First-principles data

formula  case  theory  remark  result
amorphous Al₂O₃ with 7.2 OH groups/nm²  C atom (bonded to N and 3 C; C-N 1.46 Å, C-C 1.53 to 1.54 Å) of intact adsorbed Mo(NtBu)2(NMe2)2, coverage 0.45 × 10¹⁴ cm⁻²  r²SCAN+rVV10  one small patch, and a learned potential made the glass; the surface is metastable, as it has a lower form; at best metastable, as a reacted form is lower; a bond of the surface opens  height relative to the topmost heavy atom of the surface before adsorption 2.3 Å
V_Ge near the Al₂O₃/Ge(001) interface  Ge region, 3.3 Å from its upper (001) boundary with Al₂O₃ (interface no. 1), 4 Ge in the site's first coordination shell  HISS  one site in one model; not converged with the cell's size; the same calculation in HSE06 missed its lab check  disproportionation energy U_eff for 2 D^q → D^(q+1) + D^(q−1), q = -3 0.34 eV
clean (2 × 1) Ge(001) surface  band of the bend of SiH bonded to two Cl and Ge (the lower in wavenumber of 2 such; one mode per cell) at the reacting site after the step SiH2Cl2(g) → SiHCl2* + H* (at the two atoms of one dimer (bare Ge and bare Ge)), supercell cross-section 2.6 nm²  DFT (PBEsol)  not checked against measurements; the product may have lower forms  infrared band strength per cell for out-of-plane polarisation 71 km/mol
cyclo[C(CHCH2)CCCHCH] adsorbed on Al-terminated NiAl(100)  -  RPBE//rev-vdW-DF2  the same calculation in rev-vdW-DF2 missed its lab check  E_form using CH₄ gas and H₂ gas as references 8.47 eV